First-principles data

crystal	system	method	result
polar Pca2₁ ZrO2 containing Mn on 6.25% of cation sites together with compensating O-site vacancies on 3.12% of O sites	zero pressure, one Zr30Mn2O62 SQS	r2SCAN+rVV10	effective coordination number of Mn 5.5; mean bond length of Mn 2.164 Å; effective coordination number of Zr 6.6; mean bond length of Zr 2.139 Å; effective coordination number of O 3.4; mean bond length of O 2.139 Å
manganese-doped ZrO2, monoclinic P21/c polymorph, 3.12% cation-site substitution, 1.56% of O sites vacant as compensation	zero pressure, one Zr31MnO63 SQS	r2SCAN+rVV10	effective coordination number of Mn 5.7; mean bond length of Mn 2.164 Å; effective coordination number of Zr 6.6; mean bond length of Zr 2.139 Å; effective coordination number of O 3.4; mean bond length of O 2.140 Å
polar Pca2₁ Hf0.5Zr0.5O2 containing Mn on 9.38% of cation sites together with compensating O-site vacancies on 4.69% of O sites	zero pressure, one Zr15Hf14Mn3O61 SQS	r2SCAN+rVV10	effective coordination number of Mn 5.2; mean bond length of Mn 2.155 Å; effective coordination number of Hf 6.4; mean bond length of Hf 2.116 Å; effective coordination number of Zr 6.6; mean bond length of Zr 2.140 Å
charge-compensated Mn-doped tetragonal Hf0.5Zr0.5O2 (P42/nmc) with Mn on 3.12% of cation sites and vacancies on 1.56% of O sites	zero pressure, one Zr16Hf15MnO63 SQS	r2SCAN+rVV10	effective coordination number of Mn 5.2; mean bond length of Mn 2.153 Å; effective coordination number of Hf 6.6; mean bond length of Hf 2.135 Å; effective coordination number of Zr 6.7; mean bond length of Zr 2.155 Å